gas-phase dissociative electron attachment e⁻ + GaH2(SMe) → GaH2⁻ + SMe by CCSD(T)//ωB97X-D3(BJ) (remark: not checked against measurements) → thermochemical threshold energy at 0 K 2.39 eV
reaction Ni(dmap)2* → Ni(CH3N(CH3)CHCH(CH3)O)(dmap)* + H* on Ni/Si-terminated NiSi(111) precovered with 2.6 Si per nm², 1.54 nm² cell, dmap: 1-dimethylamino-2-propoxide by RPBE//rev-vdW-DF2 (remark: it binds differently on the clean surface) → energy of the transition state less that on the clean surface, both relative to the gas 0.46 eV